Q: What does HSE12s give for a (112̄0)-oriented surface of TiAgIn in No. 194 (d_slab = 4.6 Å)?
A: The vacuum work function is 4.33 eV.

Task: estimate the PBEsol+DMFT result for a (110)-oriented surface of Co₂Pt in No. 139 (d_slab = 9.3 Å).
Answer: largest paramagnetic-state d-shell local moment at long times 1.395 Bohr magnetons, maximum instantaneous local moment of a d shell 1.827 Bohr magnetons and quasiparticle mass renormalization 3.021

Task: estimate the SevenNet-0 (machine-learned potential) result for Co₆BGe₂ in No. 189.
Answer: elastic modulus C44 90.26 GPa, maximum zone-centre vibrational frequency of the computational cell 525.0 cm⁻¹, Poisson's ratio (Hill) 0.367, longitudinal acoustic velocity (polycrystalline average) 6.068 km s⁻¹, polycrystalline shear wave velocity 2.778 km s⁻¹ and Debye temperature from elastic constants 421.9 K

Q: What does r²SCAN+rVV10 give for a Mn dopant on a vanadium site (site 1 of 2) in bixbyite-type vanadium sesquioxide (sublattice concentration 1/16)?
A: The electronic density of states near the Fermi level (within about 0.4 eV) is 0.425 states/eV per atom, the spin polarisation in the vicinity of the Fermi level is 99.99 %, the M_tot per cell is 34 Bohr magnetons and the maximum local spin moment is 4.135 Bohr magnetons.

Task: estimate the r2SCAN result for a (110)-oriented surface of Sr₃PbTe₄ in No. 123 (d_slab = 16.4 Å).
Answer: specific surface energy 0.30 J m⁻²

Task: estimate the optB88-vdW result for Cd substituting for Ga (12-fold site) in LaCu4Ga6 in P-6m2 (1 in 18).
Answer: electronic density of states near the Fermi level (within about 0.4 eV) 0.317 states/eV per atom

Q: What does PBEsol give for a (100)-oriented surface of Ga₄NPAs₂ in No. 121 (d_slab = 13.3 Å)?
A: The calculated bandgap energy is 0.00 eV.

Task: estimate the r2SCAN result for Mn2RuSn in F-43m (remark: doubtful: it includes the strain energy of another functional's geometry).
Answer: heat of formation -0.02 eV atom⁻¹

Q: What does PBEsol give for a neutral Zr monovacancy in ZrNb₅N₆ in No. 187 (48-atom supercell)?
A: The electronic density of states near the Fermi level (within about 0.4 eV) is 0.261 states/eV per atom.

Q: What does PET-OMat-S (machine-learned potential) give for a Zr dopant on a Ti site in TiW₇ in No. 115 (sublattice concentration 1/4)?
A: The substitution energy E_sub is 0.66 eV.

Task: estimate the r2SCAN result for Sc₆RuSe₂ in No. 189.
Answer: electronic density of states near the Fermi level (within about 0.4 eV) 0.899 states/eV per atom

Task: estimate the r²SCAN+rVV10 result for PtPdNi2 in Cm.
Answer: electronic density of states near the Fermi level (within about 0.4 eV) 0.957 states/eV per atom, spin polarisation in the vicinity of the Fermi level -64.77 % and maximum local spin moment 1.036 Bohr magnetons

Q: What does HISS give for a neutral O interstitial in YIn7 in Fm-3m (32-atom cell)?
A: The electronic density of states near the Fermi level (within about 0.4 eV) is 0.405 states/eV per atom.

Task: estimate the PET-OMAD-S+D3(BJ) (machine-learned potential) result for Ga3NPAs in Imm2.
Answer: heat of formation -0.24 eV atom⁻¹

Q: What does r2SCAN give for the (110) surface of Ca3MgAg2 in P4/mmm (10.3 Å film)?
A: The calculated bandgap energy is 0.00 eV.

Q: What does HSE06 give for As substituting for Sn (6-fold site) in Sn3F8 in P21/c (1 in 12) (remark: doubtful: differences from other cells or methods may come from unequal k-meshes, smearings or other settings)?
A: The maximum local spin moment is 0.454 Bohr magnetons.